DFT results

With r²SCAN, we obtain for Ti4CoNiP2 [Pm] an electrons per atom (filled shells, P 3p) of 3.9 and a band centre from the Fermi level (filled shells, P 3p) of -4.55 eV.
With r²SCAN, we obtain for TiVS3 [P21/m] an elastic constant (C44) of 57.0 GPa, an elastic constant (C55) of 46.0 GPa, an elastic constant (C66) of 48.6 GPa, an elastic constant (C15) of -4.1 GPa, an elastic constant (C25) of 2.4 GPa and an elastic constant (C35) of 17.2 GPa.
Calculations on Al3O3(PO4) [R3m] with r²SCAN yield a bulk modulus of 188 GPa.
With r²SCAN+U, we obtain for GaV2O5 [C2/c] a largest spin moment within a sphere of 1.42 μB, a mean spin splitting in the top 1 eV of filled states of 0.094 eV, a mean spin splitting in the bottom 1 eV of empty states of 0.077 eV and a best other order less best altermagnet of 3.5 meV per magnetic atom.
With r²SCAN, we obtain for Mg2Co2Ga [P4/mbm] a states at the Fermi level of 0.043 per eV per atom.
Calculations on uvarovite garnet Ca3Cr2Si3O12 with r²SCAN+U yield a gap slope with pressure of 19.7 meV/GPa, a computed gap slope with log volume of -3.17 eV, a computed least direct gap slope with log volume of -3.24 eV, a log moment slope with log volume of 0.11 and a hydrostatic bulk modulus of 161 GPa. Measurements on Ca3Cr2Si3O12 (Ia-3d) find a bulk modulus of 162 GPa (uvarovite, powder, isothermal, static compression).
Calculations on Ca4ZnAl3 [Pmm2] with r²SCAN yield a resistivity times mean free path along worst axis of 67.8 ×10⁻¹⁶ Ω m².
With r²SCAN+U+rVV10, we obtain for MnTa2F12 [P-1] a gap slope with pressure of -104 meV/GPa, a computed gap slope with log volume of 2.23 eV, a computed least direct gap slope with log volume of 2.49 eV, a log moment slope with log volume of 0.00 and a hydrostatic bulk modulus of 21.5 GPa.
With r²SCAN, we obtain for VNi9Sn2 [P4/mmm] a resistivity times mean free path along worst axis of 40.8 ×10⁻¹⁶ Ω m².
Calculations on CaPt4Bi12 [Im-3] with r²SCAN+rVV10 yield a mean Bader basin volume (Ca) of 17.7 Å³, a mean Bader basin volume (Pt) of 24.4 Å³ and a mean Bader basin volume (Bi) of 31.0 Å³.
Calculations on Rb2NaAmBr6 [Fm-3m] with r²SCAN+rVV10 yield a magnetisation of 0.20 T.
With r²SCAN+U+rVV10 shifted to the HSE06 gap, we obtain for Fr3CoO3 [P21/m] a refractive index at long wavelengths of 1.88, an electronic permittivity of 3.55, a refractive index at 589 nm of 1.94, a birefringence at long wavelengths of 0.151, a birefringence at 589 nm of 0.186 and a Abbe number of 20.
With r²SCAN, we obtain for La3AgIn12 [P4/mmm] a resistivity times mean free path along worst axis of 27.5 ×10⁻¹⁶ Ω m².
With r²SCAN shifted to the HSE06 gap, we obtain for AgSn2(PO4)3 [R-3] a refractive index at 589 nm (across c) of 1.66 and a refractive index at 589 nm (along c) of 1.68.
With r²SCAN+rVV10, we obtain for SnBi3 [Pmmn] a permittivity at 633 nm (ε1) of -28 and a permittivity at 633 nm (ε2) of 33.
Calculations on Hf4NiSi [P4/mcc] with r²SCAN yield a mean Bader charge (Hf) of 0.81 e, a mean Bader charge (Ni) of -1.59 e and a mean Bader charge (Si) of -1.66 e.
With r²SCAN, we obtain for K6PbO5 [I4mm] a distance to the next valence band of 0.03 eV.
With r²SCAN, we obtain for La3RhPd2InSn2 [Amm2] (remark: metallic, and in good metals electrons carry most of the heat) a bulk over shear modulus of 2.66, a longitudinal sound speed of 3.96 km/s, a transverse sound speed of 1.98 km/s, a mean sound speed of 2.23 km/s, a Debye temperature of 230 K and a minimum lattice thermal conductivity of 0.53 W/(m K).
Calculations on Hf4AgIn [Cmmm] with r²SCAN (remark: metallic, and in good metals electrons carry most of the heat) yield a bulk over shear modulus of 2.50, a longitudinal sound speed of 3.63 km/s, a transverse sound speed of 1.85 km/s, a mean sound speed of 2.07 km/s, a Debye temperature of 223 K and a minimum lattice thermal conductivity of 0.53 W/(m K).
With r²SCAN+U, we obtain for InV2O5 [Cmcm] a site moments (V) of 1.17 μB.
With r²SCAN, we obtain for YAl2Ge2 [P-3m1] an electrons per atom (filled shells, Y 4d) of 2.1, a band centre from the Fermi level (filled shells, Y 4d) of -3.09 eV, an electrons per atom (filled shells, Al 3p) of 1.8, a band centre from the Fermi level (filled shells, Al 3p) of -5.27 eV, an electrons per atom (filled shells, Ge 4s) of 1.2 and a band centre from the Fermi level (filled shells, Ge 4s) of -9.69 eV.
Calculations on Ba2Ru2As2N [C2/m] with r²SCAN yield a states at the Fermi level of 0.46 per eV per atom.
Calculations on BaMg2RuGa [P4/mmm] with r²SCAN yield an electrons per atom (filled shells, Ga 4p) of 2.7 and a band centre from the Fermi level (filled shells, Ga 4p) of -1.78 eV.
With r²SCAN, we obtain for double perovskite Sr2GdNbO6 a mean Bader basin volume (Sr) of 16.6 Å³, a mean Bader basin volume (Gd) of 14.1 Å³, a mean Bader basin volume (Nb) of 8.9 Å³ and a mean Bader basin volume (O) of 14.5 Å³.
With r²SCAN, we obtain for ordered Cs1.5K0.5RuO4 [P-3m1] a quadrupole coupling size (Ru) of 13.6 MHz and a highest NQR line (Ru) of 4.08 MHz.
With r²SCAN, we obtain for Ca2CoRh2Ir2B4 [Fmmm] a field gradient Vzz (Ca) of -3.72 ×10²¹ V/m², a field gradient's asymmetry (Ca) of 0.86, a quadrupole coupling size (Ca) of 3.67 MHz, a highest NQR line (Ca) of 0.725 MHz, a field gradient Vzz (Co) of -4.02 ×10²¹ V/m² and a field gradient's asymmetry (Co) of 0.41.
Calculations on YRhAu2 [I-4m2] with r²SCAN yield an interband ε2 (3 eV) of 15 and an interband ε2 (5 eV) of 10.
With r²SCAN, we obtain for Nb2Cr3Ru [P63/mmc] a log moment slope with log volume of 6.20 and a hydrostatic bulk modulus of 157 GPa.
Calculations on Mn2Zr3S8 [C2/m] with r²SCAN shifted to the HSE06 gap yield a computed onset above band gap of 0.47 eV, an onset of direct absorption at 10 per μm of 2.24 eV, a direct absorption at 589 nm of 4.9 per μm and an efficiency of an ideal solar cell 0.5 μm thick by direct absorption of 19.9 %.
Calculations on MnVO4 [C2/m] with HSE yield a sizes of the largest moments within atomic spheres (Mn) of 3.29 μB.
Calculations on Ti2S [Pnma] with r²SCAN yield a bulk modulus of 141 GPa.
With r²SCAN+rVV10 shifted to the HSE06 gap, we obtain for C4H20N4O6P2Zn [P21/c] a refractive index at long wavelengths of 1.63, an electronic permittivity of 2.65, a refractive index at 589 nm of 1.64, a birefringence at long wavelengths of 0.031, a birefringence at 589 nm of 0.032 and a Abbe number of 65.